DFT results

compound  space group  functional  ΔHf [eV/atom]
NaLi2BiBr6  R3  PBEsol  -1.35
Ga2SiO5  Cmcm  PBEsol  -2.19